First-principles data

## hexagonal GaGeAsS (space group P-6m2), carriers: holes
PBEsol, with the gap widened to HSE06's results
electronic permittivity with the gap widened to HSE06's: 8.7
static permittivity with the gap widened to HSE06's: 10.4

## trigonal Ba2Sn4Te5S (space group P-3m1), carriers: both
PBEsol, with the gap widened to HSE06's results
electronic permittivity with the gap widened to HSE06's: 18.0
static permittivity with the gap widened to HSE06's: 277.7

## Si2BP (space group I-42d)
PBEsol, with the gap widened to HSE06's results
electronic permittivity with the gap widened to HSE06's: 10.1
static permittivity with the gap widened to HSE06's: 11.7

## trigonal ZrS2 (zirconium disulfide) (space group P-3m1)
PBEsol, with the gap widened to HSE06's results
electronic permittivity with the gap widened to HSE06's: 8.8
static permittivity with the gap widened to HSE06's: 38.2

## hexagonal RbRhTe2 (space group P6_3/mmc)
PBEsol, with the gap widened to HSE06's results
electronic permittivity with the gap widened to HSE06's: 12.2
static permittivity with the gap widened to HSE06's: 13.8

## monoclinic CuAlTeSe (space group Cc), carriers: electrons
PBEsol, with the gap widened to HSE06's results
electronic permittivity with the gap widened to HSE06's: 7.4
static permittivity with the gap widened to HSE06's: 9.2

## cubic boron nitride, carriers: holes
PBEsol, with the gap widened to HSE06's results
electronic permittivity with the gap widened to HSE06's: 4.2
static permittivity with the gap widened to HSE06's: 6.5

## tetragonal AlBP2 (space group I-42d), carriers: electrons
PBEsol, with the gap widened to HSE06's results
electronic permittivity with the gap widened to HSE06's: 8.9
static permittivity with the gap widened to HSE06's: 10.0

## tetragonal Be2TeSe (space group I-42d), carriers: holes
PBEsol, with the gap widened to HSE06's results
electronic permittivity with the gap widened to HSE06's: 6.3
static permittivity with the gap widened to HSE06's: 7.5

## NiAs-type barium oxide (space group P6_3/mmc), carriers: electrons
PBEsol, with the gap widened to HSE06's results
electronic permittivity with the gap widened to HSE06's: 4.0
static permittivity with the gap widened to HSE06's: 32.7

## Li2BaSiSe4 (space group I-42m), carriers: holes
PBEsol, with the gap widened to HSE06's results
electronic permittivity with the gap widened to HSE06's: 4.9
static permittivity with the gap widened to HSE06's: 9.1

## GaAlTe2 (space group P63mc), carriers: electrons
PBEsol, with the gap widened to HSE06's results
electronic permittivity with the gap widened to HSE06's: 7.8
static permittivity with the gap widened to HSE06's: 9.4

## tetragonal HgCdBe2Te4 (space group I-42m), carriers: holes
PBEsol, with the gap widened to HSE06's results
electronic permittivity with the gap widened to HSE06's: 8.2
static permittivity with the gap widened to HSE06's: 11.9

## tetragonal GaAlP2 (space group P-4m2), carriers: electrons
PBEsol, with the gap widened to HSE06's results
electronic permittivity with the gap widened to HSE06's: 8.4
static permittivity with the gap widened to HSE06's: 10.6

## tetragonal ZnSe (zinc selenide) (space group P4/nmm), carriers: both
PBEsol, with the gap widened to HSE06's results
electronic permittivity with the gap widened to HSE06's: 6.4
static permittivity with the gap widened to HSE06's: 12.2

## rhombohedral aluminum carbide (space group R-3m)
PBEsol, with the gap widened to HSE06's results
electronic permittivity with the gap widened to HSE06's: 7.1
static permittivity with the gap widened to HSE06's: 15.8

## orthorhombic NaSiB3 (space group Pnma), carriers: electrons
PBEsol, with the gap widened to HSE06's results
electronic permittivity with the gap widened to HSE06's: 10.2
static permittivity with the gap widened to HSE06's: 13.1

## 1T-tin diselenide, carriers: holes
PBEsol, with the gap widened to HSE06's results
electronic permittivity with the gap widened to HSE06's: 11.4
static permittivity with the gap widened to HSE06's: 21.0

## cubic LiTaRhIn (space group F-43m), carriers: holes
PBEsol, with the gap widened to HSE06's results
electronic permittivity with the gap widened to HSE06's: 19.0
static permittivity with the gap widened to HSE06's: 31.9

## trigonal TmAgTe2 (space group P3m1), carriers: holes
PBEsol, with the gap widened to HSE06's results
remark: 4f levels left out
electronic permittivity with the gap widened to HSE06's: 9.0
static permittivity with the gap widened to HSE06's: 17.4